Simulation summary

Crystal	System	Theory	Remark	Binding energy of H relative to interstitial H at 5.8 Å into the amorphous ZrO2, positive for bound, EF at the a-ZrO2 CBM [eV]
O vacancy with added H near the amorphous ZrO2/amorphous Al2O3 interface	at a depth of 0.1 Å in amorphous Al2O3 from interface 1	DFT-r2SCAN	one site in one model; the defect moves or rebonds away from this site; not checked against measurements	0.05